DFT results

Q: What does DFT-r2SCAN give for trigonal Nb3Fe8Zn [P3m1]?
A: The magnetic moment per atom is 0.0 Bohr magnetons per atom.